Simulation summary

Crystal; System; Method; Remark; Result
Ta solute at the hcp Ru (21-31) twin boundary; substituting for Ru, 1.07 solute atoms per nm²; r2SCAN + Landauer transport; "this method missed its lab check on pure metals' clean boundaries; may not be converged"; "specific resistance added to the clean boundary's 0.034 fΩ m²; specific resistance 0.801 fΩ m²; mean electron reflection probability 54.9 %; Landauer conductance per area 0.6850 ×10¹⁵ S/m²"
C interstitial at the asymmetric Σ23 (5 -14 3)/(-5 -13 6) grain boundary in bcc Mo (40.5° misorientation); site ranked 43 of 82 from the most stable by a learned potential, 0.66 solute atoms per nm²; PBEsol + Landauer transport; the same calculation in r2SCAN missed its lab check on pure metals' clean boundaries; "specific resistance added to the clean boundary's 0.033 fΩ m²; specific resistance 0.924 fΩ m²; mean electron reflection probability (incident from the (5 -14 3) grain) 54.0 %; mean electron reflection probability (incident from the (-5 -13 6) grain) 53.5 %; Landauer conductance per area 0.5812 ×10¹⁵ S/m²"
Mo-doped Σ5 (310)[001] symmetric tilt grain boundary in fcc Cu; substituting for Cu, 4.95 solute atoms per nm²; r2SCAN + Landauer transport; "this method missed its lab check on pure metals' clean boundaries; what a magnetic solute adds depends strongly on the functional; the functionals differ on the solute's moment; may not be converged"; "specific resistance added to the clean boundary's 0.573 fΩ m²; specific resistance 0.726 fΩ m²; mean electron reflection probability 45.4 %; Landauer conductance per area 0.6256 ×10¹⁵ S/m²"